Crystal; Symmetry; Case; Method; Mean distance to the nearest neighbour [Å]; Distance between the film's outermost nuclei [Å]; Shortest distance between two atoms [Å]
Ta₂AuAl(110) slab; P4/mmm; 4.0 Å thick film; r2SCAN meta-GGA; 2.750; 2.047; 2.722
LaScSe₂(112̄0) slab; R3̄m; 15.9 Å thick film; r2SCAN meta-GGA; 2.774; 14.34; 2.562
SnZnO₂(001) slab; P1̄; 22.2 Å thick film; DFT (PBEsol); 1.996; 21.58; 1.909
Ti2PtSi2; P4/mbm; (100) surface, 12.4 Å film; r2SCAN meta-GGA; 2.460; 11.26; 2.314
MnAl (manganese aluminum); P4/mmm; (101) slab, 8.5 Å thick film; DFT (PBEsol); 2.564; 6.652; 2.552
MgCd₃S₂Se₂(112̄0) slab; R3m; 8.4 Å thick film; HSE06 hybrid DFT; 2.503; 7.003; 2.383
VPd₅(010) slab; Cmmm; 22.8 Å thick film; r2SCAN meta-GGA; 2.695; 21.20; 2.660
Ge3SeTe2; P3m1; (11-20) surface, 10.2 Å film; r2SCAN meta-GGA; 2.610; 8.375; 2.386